Computed values

trigonal Zr3Co8In (space group P3m1), ferromagnetically ordered; MS0; density of states N(E) averaged over approximately E_F ± 0.4 eV: 0.616 states/eV per atom; near-E_F spin polarization: 1.87 %; max. atomic spin moment m_s: 1.509 μ_B
tetragonal Sb2InSn (space group P4/mmm), -3% isotropic strain within the (001) plane; DFT-PBEsol (remark: doubtful: the k-mesh, or the interpolation on it, may be too coarse); density of states N(E) averaged over approximately E_F ± 0.2 eV: 0.470 states/eV per atom; average Fermi velocity: 9.456 10⁵ m/s
monoclinic PdSBr (space group C2/m); GW (G0W0@HSE06); theoretical electronic band gap: 2.11 eV
Sr2SbTaO6 (space group C2/m), at 6 GPa; DFT-r2SCAN; V/N: 13.8 Å³/atom
monoclinic FeCd2SeTe2 (space group C2/m); DFT-PBEsol (remark: doubtful: the average over energy may be far from the value at the Fermi level itself, and can even change the other way); density of states N(E) averaged over approximately E_F ± 0.4 eV: 0.766 states/eV per atom
tetragonal Ti3Pd5 (space group P4/mmm), -1.2% uniaxial strain parallel to [100]; SOGGA; V/N: 14.9 Å³/atom
tetragonal CO2 (carbon dioxide) (space group P42/mnm); TASK; CBM effective mass: 2.36 m₀
triclinic C6H6AlIO2 (space group P-1), external pressure of 2 GPa; AK13 (remark: doubtful); CBM effective mass: 5.30 m₀
OsTlBr6 (space group R-3m), +1.5% uniaxial strain along [11-20]; DFT-HSE06; net magnetization: 0.00 Bohr magnetons per atom
Ca2Ir2Al (space group Immm); r2SCAN+rVV10 (remark: doubtful: it includes the strain energy of another functional's geometry); ΔE_f: -0.67 eV per atom
α-carbon monoxide, -2.4% uniaxial strain parallel to [001]; rev-vdW-DF2 (remark: doubtful: two programs disagree under rev-vdW-DF2); V/N: 21.0 Å³/atom
hexagonal MoS2 (moly disulfide) (space group P-6m2), -1.5% isotropic strain within the (0001) plane; HSE06+D3; lattice parameter a: 3.087 Å; cell parameter along the c axis: 19.30 Å; density ρ: 5.006 g cm⁻³; nearest-neighbor distance averaged over all atoms: 2.371 Å; shortest Mo nearest-neighbour distance: 2.371 Å; maximum first-shell bond length around molybdenum: 2.371 Å; vs observed: unstrained MoS2 (molybdenite, P63/mmc): density 4.9 g/cm³
monoclinic Ti3Se4 (space group C2/m), sheared by +1.2% between the [010] and [001] axes; DFT-r2SCAN (remark: doubtful); max. atomic spin moment m_s: 0.585 μ_B
rhombohedral Mn6Te5S (space group R32); MS1 (remark: not the ground state; doubtful: it relaxed to a cell whose proportions differ from the given one's by over 8%); ΔE_f: -0.35 eV per atom
trigonal MoTi3S4Se4 (space group P3m1); r2SCAN+rVV10; density of states N(E) averaged over approximately E_F ± 0.4 eV: 0.361 states/eV per atom
hexagonal Cu6Ga2BiSb (space group P-6m2); DFT (LDA); V/N: 15.9 Å³/atom
triclinic Ag2HgSiSeTe3 (space group P1); DFT-r2SCAN (remark: doubtful: it includes the strain energy of another functional's geometry); ΔE_f: -0.11 eV per atom
orthorhombic Ba4AgAuO6 (space group Cmcm), external pressure of 15 GPa; DFT-r2SCAN; maximum first-shell bond length around oxygen: 2.087 Å; relative volume variation: -13.35 %
AuCl3 (space group P21/c), +1.5% shear strain between [001] and [010]; GW (G0W0@r2SCAN); theoretical electronic band gap: 3.15 eV
Ti4MoGa (space group P4/mcc); vdW-DF-cx; theoretical electronic band gap: 0.00 eV
BiO2 (space group P42/mnm), started as Imma; rSCAN; density of states N(E) averaged over approximately E_F ± 0.4 eV: 0.341 states/eV per atom
orthorhombic YTiNi (space group Pnma); SevenNet-l3i5 (machine-learned potential) (remark: doubtful: it relaxed to a cell whose proportions differ from the given one's by over 8%); V/N: 19.4 Å³/atom
monoclinic Pb2Ge3C (space group Cm), external pressure of 8 GPa; DFT-r2SCAN; V/N: 21.7 Å³/atom
tetragonal Ca2MgSi2S7 (space group P-421m); DD-PBE0; theoretical electronic band gap: 4.61 eV